Computed values

Within MACE-MPA-0 (machine-learned potential), NbTiN (P4/nmm, #129) (remark: without LO-TO splitting) is found to have a highest zone-center phonon of 556 cm⁻¹.
Within PET-MAD-S 1.6 (machine-learned potential), CsSiH (P21/m) (remark: without LO-TO splitting) is found to have a highest zone-center phonon of 1974 cm⁻¹.